When an N atom (bonded to H, C and N) of intact adsorbed 1,2,4-triazole on non-crystalline SiO2 carrying 4.1 fluorine atoms per nm² of surface (adsorbate coverage of 0.69 per nm²) is calculated with PBEsol ΔSCF on r2SCAN+rVV10 geometries (remark: its lab check passed, but had no case like this; one small patch, and a learned potential made the glass; the surface is metastable, as it has a lower form), the N 1s core ionization energy (relative to the vacuum level of the surface with no adsorbate, calibrated using one experimental peak) is 408.50 eV.
We ran HSE06 ΔSCF on r2SCAN+rVV10 geometries on a surface N atom (bonded to 2 Si, and to In of the adsorbate; level with the adsorbate-free surface's top heavy atom; one of 2 alike) beside reacted InMe3 (split into CH3In (on N) and 2 × CH3 (on Si)) on β-Si3N4 (10-10) surface without adsorbates (adsorbate coverage of 0.76 per nm²) (remark: its lab check passed, but had no case like this; other products may be lower) and found that its N 1s core ionization energy (relative to the vacuum level of the surface with no adsorbate, calibrated using one experimental peak) is 402.52 eV and its ΔEB(N 1s) relative to the substrate line is -1.06 eV.
When an N atom (bonded to H and 2 Si) of intact adsorbed SiMe3(NHSiMe3) on fluorinated monoclinic HfO2(001) with 7.6 × 10¹⁴ bridging F atoms/cm² (adsorbate coverage of 0.95 per nm²) is calculated with PBEsol ΔSCF on r2SCAN+rVV10 geometries (remark: its lab check passed, but had no case like this; one of several forms of this termination; the surface is metastable, as it has a lower form), the N 1s core ionization energy (relative to the vacuum level of the surface with no adsorbate, calibrated using one experimental peak) is 403.19 eV.